DFT results

RbCuMgS2 (Cmme) by PET-OMAD-S (machine-learned potential) (remark: without LO-TO splitting) → highest Γ-point phonon frequency 404 cm^-1
Na3TeF (Pm-3m), +1.5% biaxial strain parallel to (001) by GGA-PBEsol → atomic volume 21 Å³ per atom
CuBSSe (Cc), -0.8% biaxial strain in the (100) plane by PET-OMAD-S (machine-learned potential) → atomic volume 15 Å³ per atom
tetragonal TaRu, -1% biaxial strain parallel to (100) by HSE → mean density of states in a window of roughly ±0.2 eV centred on EF 0.656 states/eV per atom, average Fermi velocity 7.688 10⁵ m/s
In2Au4BiSb (Amm2) by r²SCAN → calculated bandgap 0.0 eV
Ca2Pd3AgGa4 (P-4m2) by PET-OMAD-S (machine-learned potential) → polycrystalline shear modulus in the Voigt-Reuss-Hill approximation 18.15 GPa, VRH Young's modulus 50.88 GPa, second-order elastic constant C11 99.98 GPa, second-order elastic constant C12 66.38 GPa, second-order elastic constant C13 88.15 GPa, second-order elastic constant C33 122.6 GPa
AgAuSn (F-43m) by GGA-PBEsol (remark: doubtful: two programs disagree under PBEsol) → index of refraction at 193 nm 0.918
rhombohedral bismuth ferrite, -1% biaxial strain parallel to (11-20) by HSE → calculated bandgap 3.5 eV
Ba3PtPd8 (R-3m) by GGA-PBEsol → softest optical mode frequency at q = 0 (negative if unstable) 60.33 cm^-1
Zr2MnIr2RuAl2 (P-4m2) by r²SCAN → mean density of states in a window of roughly ±0.2 eV centred on EF 0.535 states/eV per atom, DOS spin polarization near EF -46.53 %, highest spin moment of any atom 3.687 μ_B
Cu2SiSe3 (P21/c), -1.5% biaxial strain parallel to (001) by PET-MAD-S 1.6 (machine-learned potential) → atomic volume 20 Å³ per atom
C12H4F4Cl2O2 (P-1) by rVV10 → atomic volume 12 Å³ per atom